First-principles data

Ag2Ca2La2S5Se (#8) by MS1 → conduction-band effective mass 0.50 m_e
Cd5SSe4 (I-4m2) by DFT (PBEsol) → conduction-band effective mass 0.06 m_e
silver zinc indium oxide AgZn3InO5 (#1) by DFT (r2SCAN) → conduction-band effective mass 0.12 m_e
Cs4SeS5 (Cm) by TM → conduction-band effective mass 0.63 m_e
SrPbC4N4S4 (C2) by DFT (PBEsol) → conduction-band effective mass 0.83 m_e
SrSiAs2 (I-42d) by TM (remark: doubtful) → conduction-band effective mass 0.40 m_e
LiSr2AgO4 (P4/mmm) by AM05 → conduction-band effective mass 1.07 m_e
cadmium mercury zinc telluride CdHgZn2Te4 (#111) by DFT (r2SCAN) → conduction-band effective mass 0.07 m_e
MgZn5O6 (P31m) by LMBJ → conduction-band effective mass 0.37 m_e
BaBr2I2Sr (#74) by DFT (r2SCAN) → conduction-band effective mass 0.49 m_e
copper zinc tin oxide Cu2ZnSnO4 (#12) by DFT (PBEsol) → conduction-band effective mass 0.47 m_e
CdCl3ISr (#160) by DFT (PBEsol) → conduction-band effective mass 0.52 m_e